Calculated properties

RhCo (#187), (0001) biaxial strain, ε = +2% by GGA-PBEsol => strain along the (0001) plane normal -1.175 %
CdZn3S2Se2 (#156), (0001) biaxial strain, ε = -1.2% by GGA-PBE => strain along the (0001) plane normal 0.752 %
Pb5S3Te2 (R-3m), +0.8% biaxial strain in the (0001) plane by GGA-PBEsol => strain along the (0001) plane normal -0.893 %
GeBiGa3Te7 (#156), (0001) biaxial strain, ε = -0.75% by r2SCAN+rVV10 => strain along the (0001) plane normal 0.698 %
MgZnO2 (R-3m), -1.5% biaxial strain in the (0001) plane by GGA-PBE => strain along the (0001) plane normal 0.857 %
InGa2N3 (#156), (0001) biaxial strain, ε = +1% by GGA-PBEsol => strain along the (0001) plane normal -0.553 %
ScInGa2O6 (#146), (0001) biaxial strain, ε = -1.5% by LDA => strain along the (0001) plane normal 1.476 %
4H-SiC, (0001) biaxial strain, ε = +1% by GGA-PBE => strain along the (0001) plane normal -0.184 %